| compound | space group | system | functional | remark | result |
|---|---|---|---|---|---|
| gas-phase ligand exchange Ti(N(CH3)2)4 + SiH2Cl2 → Ti(N(CH3)2)3Cl + SiH2ClN(CH3)2 | - | - | ωB97M-V//ωB97X-D3(BJ) | not checked against measurements | enthalpy of the singlet transition state relative to the separated reactants at 298 K -4.7 kJ/mol |
| H_i near the a-Al$_2$O$_3$/a-In$_3$GaZn$_2$O$_8$ interface | - | in a-Al$_2$O$_3$ 2.3 Å from interface 1, bound to 1 O at charge +1, to 1 Ga + 1 In at charge -1, Fermi energy at the a-In$_3$GaZn$_2$O$_8$ valence-band edge, against the isolated H$_2$ molecule | HISS | one site in one model; its depth differs with its charge; not checked against measurements | formation energy (q = -1) 4.23 eV |
| gaseous Ti(GeH3)Cl2 | - | name: dichloro(germyl)titanium | ωB97M-V//ωB97X-D3(BJ) | not checked against measurements; a ground state's spin is unsure | adiabatic ionisation energy to the rearranged cation 7.94 eV |
| Pt2Si | No. 139 | Cl-for-Pt substitution | LAK + defect scattering theory | not checked against measurements | direction-averaged residual resistivity per atomic percent in the dilute limit 25.3 μΩ cm per at.% |
| In$_2$O$_3$ (amorphous) | - | O atom (bonded to 4 In; 3.65 Å from the defect) at an O vacancy holding one H (charge +1; as H on metal; the missing O was bonded to 4 In; nearest metals In at 2.2 Å, In at 2.2 Å, In at 2.4 Å, In at 2.6 Å and In at 3.6 Å) | LAK on r2SCAN geometries | such values missed their lab check; a learned potential made the glass; includes a lasting rearrangement of the glass | ¹⁷O quadrupolar coupling constant C_Q -1.57 MHz |
| dissociation equilibrium [Zn(NH$_3$)(H$_2$O)$_5$]²⁺ ⇄ H⁺ + [Zn(NH$_3$)(OH)(H$_2$O)$_3$]⁺ + H$_2$O in aqueous medium | - | - | PBE0-D3(BJ)/SMD//B3LYP-D4 with no outer waters and a literature proton hydration energy | the same calculation in ωB97M-V/SMD missed its lab check; the method's mean absolute error on like measurements is 4.1 log units | acid ionization constant (pK_a) at 25 °C 8.8 |
| Rh(CH$_2$CHCH)(CO)$_2$ adsorbate on Rh(211) | - | - | rev-vdW-DF2 | this method missed its lab check | ΔE$_{form}$ (ref. Rh(s), CH$_4$(g), H$_2$O(g), H$_2$(g)) 3.82 eV |
| pristine Ru(0001) | - | reaction RuO4 → RuO3* + O* at a full inhibitor layer of acetic acid (bound by AcOH → C2H3O2* + ½ H2; 7.6 per nm²), less one molecule per cell,, A = 1.57 nm², P = 10 Pa | transition-state theory on optB88-vdW//r2SCAN+rVV10 | not checked against measurements; its electronic state is in doubt; the product can fall back, so it assumes a further step that takes 1 s; with estimated vibrations | base-10 logarithm of the per-site net rate in s⁻¹ at 150 °C, assuming no competing reactions -4.8; base-10 logarithm of the per-site net rate in s⁻¹ at 250 °C, assuming no competing reactions -3.8; base-10 logarithm of the per-site net rate in s⁻¹ at 350 °C, assuming no competing reactions -3.1 |
| amorphous InGaZnO4 | - | O atom (bonded to 3 In and 1 Ga; 2.99 Å from the defect) at interstitial H (charge -1; as H on metal; nearest metals Zn at 1.6 Å, Zn at 1.8 Å, Ga at 2.6 Å, Zn at 2.7 Å and In at 3.2 Å) | r2SCAN meta-GGA | not checked against measurements; a learned potential made the glass; usually not the lowest form at this charge; without the cell's charged background, about 0.2 eV higher per unit of positive charge; with the core hole its sign may differ | initial-state chemical shift of the O 1s binding energy from its mean in the defect-free film 0.16 eV; defect-induced initial-state shift in the O 1s binding energy of the same atom 0.04 eV |
| monoclinic P21/c Hf$_{0.5}$Zr$_{0.5}$O$_2$ with uncompensated V_O on 3.12% of the O sites | - | polar-phase (001) in-plane lattice, ε$_∥$ = 0%, this phase in its lowest-energy epitaxial orientation, single quasirandom Hf$_{16}$Zr$_{16}$O$_{62}$ supercell | DFT (PBEsol) | not checked against measurements | average clamped static dielectric constant 19.8; strain-clamped static relative permittivity normal to the film, longest cell axis out of plane and unique twofold axis in plane 16.4; one third of the trace of the optical dielectric tensor 5.68; smallest principal component of the clamped static dielectric tensor 16.2; intermediate principal component of the static permittivity tensor (clamped) 20.8; largest principal static dielectric constant at fixed strain 22.4 |
| bare Mo(110) surface | - | C atom (in C8H10O2Ru; bonded to 3 H and C; one of 2 alike) of reacted tricarbonyl(2,3-dimethylbutadiene)ruthenium (split into C8H10O2Ru (on Mo) and CO (on Mo)), adsorbate coverage of 0.89 per nm² | r2SCAN ΔSCF on r2SCAN+rVV10 geometries | not checked against measurements; other products may be lower | initial-state part of the C 1s shift (relative to C bonded to 3 H and C in gaseous Ru(dmbd)(CO)3, after adding the adsorbate-free surface's work function) 0.23 eV |
| aqueous reaction of water with the SnO$_2$ model cluster Sn(OH)$_3$-OSn(OH)$_3$ that breaks the Sn–O bond | - | no further explicit waters, etchant at 1 mol/L, hydrolysis | ωB97M-V/SMD//B3LYP-D4 | this method missed its lab check; the metal has fewer neighbors than in many solids, so may react far more easily than its film; the metal may hold too few waters; ωB97M-V's barriers on metals are below measured ones; forms with a further bridge, which can be much lower, were left out | ΔE‡_elec(gas) contribution to ΔG‡ (25 °C) 24.2 kJ/mol; continuum solvation component of the Gibbs free energy barrier at 25 °C 6.0 kJ/mol; vibrational zero-point term in the activation Gibbs energy at T = 25 °C 1.0 kJ/mol; thermal enthalpy term ΔH‡_therm of the Gibbs energy of activation at 25 °C -3.8 kJ/mol; entropy term (-TΔS) of the free energy barrier at 25 °C 9.0 kJ/mol |